Simulation summary

Q: What does r²SCAN give for tetragonal Ca2GaGe2 (P4/mbm)?
A: The DOS at EF is 0.39 per eV per atom.

Q: What does r²SCAN give for rhombohedral Li8LuO6 (R-3)?
A: The DOS at EF is 0.44 per eV per atom.

Q: What does r²SCAN give for monoclinic MnCu6Au2 (C2/m)?
A: The DOS at EF is 0.32 per eV per atom.

Task: estimate the r²SCAN result for cubic KNa4Ag3F12 (Im-3).
Answer: DOS at EF 0.76 per eV per atom

Task: estimate the r²SCAN result for tetragonal HfTi5Mn4 (P4/mmm).
Answer: DOS at EF 1.04 per eV per atom

Task: estimate the r²SCAN result for trigonal Ag4ZnIn7 (P-3m1).
Answer: DOS at EF 0.35 per eV per atom

Q: What does r²SCAN give for tetragonal Y2Au4ZnAl3 (P-4m2)?
A: The DOS at EF is 0.45 per eV per atom.

Task: estimate the r²SCAN result for Ba2AlGe2 (Ibam).
Answer: DOS at EF 0.52 per eV per atom

Task: estimate the r²SCAN result for Mo2Rh5Ir (Amm2).
Answer: DOS at EF 0.78 per eV per atom

Task: estimate the r²SCAN result for monoclinic ScHfS3 (P21/m).
Answer: DOS at EF 0.54 per eV per atom

Q: What does r²SCAN give for hexagonal Mg3PdAl3Si2 (P-62m)?
A: The DOS at EF is 0.18 per eV per atom.

Q: What does r²SCAN give for trigonal CaAl2Ge2 (P-3m1)?
A: The DOS at EF is 0.053 per eV per atom.

Task: estimate the r²SCAN result for monoclinic La2PtCu (P21/m).
Answer: DOS at EF 0.94 per eV per atom

Task: estimate the r²SCAN result for Zr3Zn3N (Fd-3m).
Answer: DOS at EF 0.54 per eV per atom

Task: estimate the r²SCAN result for Sr3Ag11 (Immm).
Answer: DOS at EF 0.30 per eV per atom

Task: estimate the r²SCAN result for tetragonal Sc2CoNi (P4/mmm).
Answer: DOS at EF 0.40 per eV per atom

Q: What does r²SCAN give for monoclinic CoIr2 (Cm)?
A: The DOS at EF is 0.83 per eV per atom.

Q: What does r²SCAN give for tetragonal La2RhIrAs2O2 (P-4m2)?
A: The DOS at EF is 0.38 per eV per atom.

Q: What does r²SCAN give for LaScIn2 (Fm-3m)?
A: The DOS at EF is 0.55 per eV per atom.

Q: What does r²SCAN give for orthorhombic Ti3MnAl2 (Cmmm)?
A: The DOS at EF is 0.47 per eV per atom.

Q: What does r²SCAN give for triclinic Ni5Cu3Zn3 (P1)?
A: The DOS at EF is 0.56 per eV per atom.

Task: estimate the r²SCAN result for orthorhombic V12AuGa3 (Pmmm).
Answer: DOS at EF 0.95 per eV per atom

Task: estimate the r²SCAN result for orthorhombic Sc4Ni3Rh (Pmmm).
Answer: DOS at EF 0.61 per eV per atom

Task: estimate the r²SCAN result for tetragonal URh2Ge2 (P4/nmm).
Answer: DOS at EF 0.68 per eV per atom